{"formula": "perovskite dysprosium cobaltate", "xc": "r²SCAN+U", "r2SCAN+U BTE 4ph share of heat-carrying phonon scattering at room temperature [%]": 5.0}
{"formula": "GeSi5", "sg": "Pmma", "xc": "r²SCAN", "ε∞ (r2SCAN)": 12.14}
{"formula": "Bi2CdSnS5", "sg": "P3m1", "xc": "r²SCAN", "net magnetic moment μ [Bohr magnetons per atom]": 0.00}
{"formula": "oxygen difluoride", "sg": "Aea2", "xc": "HSEsol", "net magnetic moment μ [Bohr magnetons per atom]": 0.00}